Simulation summary

At the LDA level, NbMo3Co3 in P-6m2 (remark: doubtful: it includes the strain energy of another functional's geometry) shows an energy of mixing from Mo4Co3 and Nb4Co3 in the P6/mmm structure of -28.08 meV/atom.